DFT results

At the HSE06 on r2SCAN geometries level, a Zn atom (bonded to 4 O; 2.67 Å from the defect) at an O vacancy holding one H (charge +1; as H on metal; the missing O was bonded to 1 In, 1 Ga and 1 Zn; nearest metals Ga at 2.0 Å, In at 2.1 Å, Zn at 2.7 Å, In at 3.1 Å and Ga at 3.4 Å) in amorphous InGaZnO4 (cooled at 270 K/ps) (remark: such values missed their lab check; a learned potential made the glass; the sign means little, as η is near 1) shows a ⁶⁷Zn C_Q of -28.0 MHz.